Simulation summary

amorphous InGaZnO4 of low density (5.24 g/cm³), O atom (bonded to 2 In and 1 Ga; to 3 In and 1 Ga without the defect; 3.40 Å from the defect) at an O vacancy (charge +2; the missing O was bonded to 1 In, 2 Ga and 1 Zn; nearest metals Ga at 1.9 Å, Ga at 2.0 Å, Zn at 2.1 Å, In at 2.5 Å and Zn at 3.7 Å)
functional: r2SCAN meta-GGA
remark: not checked against measurements; a learned potential made the glass; includes a lasting rearrangement of the glass; without the cell's charged background, about 0.2 eV higher per unit of positive charge; with the core hole its sign may differ
initial-state O 1s core-level shift (CLS) from the mean O binding energy in the defect-free film: 0.27 eV
initial-state oxygen 1s core-electron binding energy minus that of the same atom without the defect: 0.17 eV